aqueous complex formation ([Zn(H₂O)₆]^2+ + HS^- = [Zn(HS)(H₂O)₄]^+ + 2 H₂O), ligand, in any protonation state: sulfide by ωB97M-V/SMD//B3LYP-D4 with no outer waters (remark: this method missed its lab check; the method's mean absolute error on like measurements is 8.1 log units) -> log10 of the complex formation constant at 25 °C 12.9, standard reaction Gibbs energy at 25 °C -73.7 kJ/mol
aqueous equilibrium [Au(H2O)2]⁺ + SO3²⁻ ⇌ [Au(SO3)(H2O)]⁻ + H2O, ligand, in any protonation state: sulfite by r²SCAN-D4/SMD//B3LYP-D4 with no outer waters (remark: the same calculation in ωB97M-V/SMD missed its lab check; the method's mean absolute error on like measurements is 8.8 log units) -> log10 of the complex formation constant at 25 °C 34.7